Simulation summary

At the r2SCAN level, Mn at the (11-21)[1-100] symmetric tilt grain boundary in hcp Ru (one solute atom per 0.84 nm²) (remark: not checked against measurements; the host has moments that may be an artifact) shows a surface binding energy of the solute relative to a substitutional site in bulk Ru, negative for binding, at the most stable site on either fracture surface of -1.19 eV.
According to r2SCAN, W at the coincidence interface of Ru(0001) with TiN(001) (one solute atom per 1.01 nm², matched at 16:11 surface cells, rotated by 4.3°, TiN strained by 3.1% and -0.2%) (remark: not checked against measurements; an idealized interface, with no sites tried inside the TiN) has a free-surface segregation energy of a solute from a substitutional site in bulk Ru to the Ru fracture surface (negative if bound) of -0.46 eV.